Computed values

CsNaTiO3 (Cmcm) by DFT-r2SCAN -> unsigned quadrupole coupling constant (QCC) of Na 2.63 MHz, highest-frequency Na NQR line 1.40 MHz, electric field gradient V_zz at Ti -2.22 ×10²¹ V/m², η of the EFG at Ti 0.96, unsigned quadrupole coupling constant (QCC) of Ti 13.2 MHz, highest-frequency Ti NQR line 2.56 MHz
Zr2ZnGe (P21/m) by DFT-r2SCAN -> minimum Zn–Ge interatomic distance 2.51 Å, minimum Zr–Ge interatomic distance 2.79 Å, minimum Zr–Zn interatomic distance 2.79 Å
CrBrCl2 (C2/m) by r2SCAN+U+rVV10 -> number of electrons in occupied 3d states per Cr atom 4.5, VBM-referenced center of mass of the occupied Cr 3d partial DOS -2.37 eV, number of electrons in occupied 4p states per Br atom 5.3, VBM-referenced center of mass of the occupied Br 4p partial DOS -1.85 eV, number of electrons in occupied 3p states per Cl atom 5.4, VBM-referenced center of mass of the occupied Cl 3p partial DOS -2.60 eV
Ni2Pd4As3 (Amm2, #38) by DFT-r2SCAN -> stiffness matrix element C11 189 GPa, stiffness matrix element C12 143 GPa, stiffness matrix element C13 131 GPa, stiffness matrix element C22 199 GPa, stiffness matrix element C23 138 GPa, stiffness matrix element C33 190 GPa
Ti2Pd3 (Cmcm) by DFT-r2SCAN -> mean Bader basin volume V_Bader of Ti 10.0 Å^3, mean Bader basin volume V_Bader of Pd 19.0 Å^3
AuIn3Sn2S8 (R3m, #160) by DFT-r2SCAN -> interband imaginary permittivity ε″ at 0.5 eV 0.28, interband imaginary permittivity ε″ at 0.75 eV 0.50, interband imaginary permittivity ε″ at 1 eV 7.5, interband imaginary permittivity ε″ at 1.25 eV 6.0, interband imaginary permittivity ε″ at 1.5 eV 2.9, interband imaginary permittivity ε″ at 2 eV 4.8
Tb6Mn23 (Fm-3m, #225) by DFT-r2SCAN -> formation energy from the elements -0.1 eV/atom
Sc2GeBr2 (R-3m, #166) by DFT-HSE06 -> calculated band-gap energy 0.3 eV
Y2Fe5Co12 (R-3m, #166) by DFT-r2SCAN -> mean Bader basin volume V_Bader of Y 14.2 Å^3, mean Bader basin volume V_Bader of Fe 11.6 Å^3, mean Bader basin volume V_Bader of Co 13.3 Å^3
Na3Ga2RhO6 (C2/m) by DFT-HSE06 -> calculated minimum vertical gap between the valence and conduction bands 4.32 eV, calculated band gap including spin-orbit coupling 4.24 eV
SrLa5As6 (C2/m) by r2SCAN+rVV10 -> number of electrons in occupied 5d states per La atom 1.9, number of electrons in occupied 4f states per La atom 0.2, occupied La 4f band center relative to the Fermi level -0.71 eV, number of electrons in occupied 4s states per As atom 1.6, occupied As 4s band center relative to the Fermi level -9.12 eV, number of electrons in occupied 4p states per As atom 4.0
LaMgPtZn2 (Imm2, #44) by DFT-r2SCAN (remark: metallic, and in good metals electrons carry most of the heat) -> K/μ 3.03, speed of longitudinal sound waves 3.71 km/s, shear wave velocity 1.78 km/s, average sound velocity 2.00 km/s, Debye temperature 217 K, minimal lattice thermal conductivity (k_min) 0.54 W/m-K
AgMg2GaS4 (I-42m, #121) by r2SCAN+SOC -> energy separation of the spin-split valence bands 20 meV, conduction-electron spin splitting 0.00 meV
Tl3Er2YS6 (C2/m) by r2SCAN+rVV10 -> conduction-band effective mass 0.92 mₑ
TiNbMn (I4mm) by DFT-r2SCAN -> electric field gradient V_zz at Ti 0.33 ×10²¹ V/m², η of the EFG at Ti 0.00, unsigned quadrupole coupling constant (QCC) of Ti 1.98 MHz, highest-frequency Ti NQR line 0.424 MHz, electric field gradient V_zz at Nb 0.33 ×10²¹ V/m², η of the EFG at Nb 0.00
Ir2CrAl (P4/mmm, #123) by DFT-r2SCAN -> wavelength of the dip in reflectivity 540 nm, minimum reflectance of the dip 52 %
TiTa2W (P4/mmm, #123) by DFT-r2SCAN -> K_0 198 GPa
Sr3Cu2In3 (C2/m) by DFT-r2SCAN -> stiffness matrix element C11 58.4 GPa, stiffness matrix element C12 42.8 GPa, stiffness matrix element C13 11.3 GPa, stiffness matrix element C22 58.8 GPa, stiffness matrix element C23 25.3 GPa, stiffness matrix element C33 59.6 GPa
Ti3Ru4Al (I4/mmm, #139) by DFT-r2SCAN -> unscreened free-electron (Drude) plasma energy 4.14 eV, lowest principal unscreened plasma frequency 3.56 eV, lowest plasmon energy 16.31 eV, α_s (opaque sample) 46 %, daylight transmittance of a 10 nm film 11 %, hyperbolic bandwidth 0.00 eV
Y3CuSnSe7 (P63, #173) by r2SCAN+SOC -> energy separation of the spin-split valence bands 110 meV, conduction-electron spin splitting 2 meV
CoCO3 (Pnma, #62) by r2SCAN+U -> minimum C–O interatomic distance 1.27 Å, minimum Co–O interatomic distance 2.07 Å
Rh2Te (P-62m, #189) by DFT-r2SCAN -> DOS at the Fermi level (SOC included) 0.39 per eV per atom
BaSrPdGa (R3m, #160) by r2SCAN+rVV10 -> modulus of rigidity (G) 4.0 GPa, Young's modulus (Y) 11.1 GPa, Poisson's ratio (μ) 0.41, calculated density 4.68 g/cm3, modulus of hydrostatic compression 17.3 GPa, universal anisotropy index (5G_V/G_R + K_V/K_R − 6) 4.6
Mn(SCN)2·4H2O (P21/c) by r2SCAN+rVV10 -> net magnetic moment μ 0.0 μB per atom